Calculated properties

Compound & Symmetry & Case & Method & Remark & Surface energy [J/m2] & measured \\
\hline
TiAu4 & #87 & (110)-oriented surface, slab thickness = 13.7 Å & SevenNet-0 (machine-learned potential) & - & 0.66 & - \\
Nb4CN2 & I4/mmm & (100) surface, 4.4 Å film & DFT-PBE & - & 1.57 & - \\
InAlAs2 & P3m1 & (11-20) surface, 10.4 Å film & MS2 & doubtful: it includes the strain energy of another functional's geometry & 0.58 & - \\
PtFe & R-3m & (10-10) surface, 5.5 Å film & DFT-PBE & - & 1.83 & - \\
ScInN2 & #123 & (110)-oriented surface, slab thickness = 11.4 Å & SCAN & doubtful: it includes the strain energy of another functional's geometry & 1.07 & - \\
TiIrSi2 & #11 & (010)-oriented surface, slab thickness = 4.0 Å & DFT (r2SCAN) & doubtful: it includes the strain energy of another functional's geometry & 1.47 & - \\
GaAl2P3 & #156 & (11-20)-oriented surface, slab thickness = 5.8 Å & MS2 & doubtful: it includes the strain energy of another functional's geometry & 1.07 & - \\
gallium nitride (GaN) & - & (10-10)-oriented surface, slab thickness = 8.4 Å & DFT-PBE & - & 1.53 & - \\
Nowotny–Juza lithium zinc nitride & - & (110)-oriented surface, slab thickness = 10.3 Å & DFT-PBEsol & - & 1.16 & - \\
potassium yttrium tetrafluoride (KYF4) & #166 & (11-20)-oriented surface, slab thickness = 4.0 Å & SevenNet-l3i5 (machine-learned potential) & - & 0.28 & - \\
PtAu & R-3m & (11-20) surface, 5.6 Å film & SevenNet-0 (machine-learned potential) & - & 1.42 & - \\
tetragonal lanthanum oxychloride & - & (100)-oriented surface, slab thickness = 4.1 Å & MACE-MPA-0 (machine-learned potential) & - & 0.42 & - \\
In2ScAlAs4 & P3m1 & (11-20) surface, 10.6 Å film & DFT-PBEsol & - & 0.58 & - \\
yttrium oxide (Y2O3) & #167 & (0001)-oriented surface, slab thickness = 10.1 Å & optB86b-vdW & doubtful: it includes the strain energy of another functional's geometry & 1.68 & Y2O3 (cubic, Ia-3): mean surface energy = 1.66 J/m² (surface enthalpy) \\
TiPtSi2 & #31 & (100)-oriented surface, slab thickness = 8.1 Å & DFT-PBEsol & doubtful: it includes the strain energy of another functional's geometry & 1.33 & - \\
B2 IrAl & - & (110)-oriented surface, slab thickness = 19.0 Å & DFT-PBE & doubtful: it includes the strain energy of another functional's geometry & 1.85 & - \\
perovskite BaZrS3 & Pnma & (100) surface, 14.2 Å film & PET-OMat-S (machine-learned potential) & - & 0.44 & - \\
Ge2SiC & P3m1 & (11-20) surface, 3.5 Å film & DFT (LDA) & doubtful: it includes the strain energy of another functional's geometry & 0.71 & - \\
HfSnO4 & #65 & (100)-oriented surface, slab thickness = 13.6 Å & DFT (LDA) & doubtful: it includes the strain energy of another functional's geometry & 1.25 & - \\
4H-Au & P63/mmc & (0001) surface, 11.9 Å film & PET-MAD-S 1.6 (machine-learned potential) & - & 0.78 & Au (fcc, Fm-3m): mean surface energy = 1.4 J/m² (solid surface tension) \\
NbNO & I41md & (110) surface, 5.6 Å film & DFT-PBEsol & doubtful: it includes the strain energy of another functional's geometry & 1.24 & - \\
In3Al2P4Sb & Cm & (010) surface, 6.2 Å film & DFT-PBEsol & - & 0.72 & - \\
HfZrN2 & #123 & (110)-oriented surface, slab thickness = 9.0 Å & DFT-PBE & doubtful: it includes the strain energy of another functional's geometry & 1.50 & - \\
In3P2Sb & #119 & (100)-oriented surface, slab thickness = 6.5 Å & DFT-PBEsol & - & 0.59 & - \\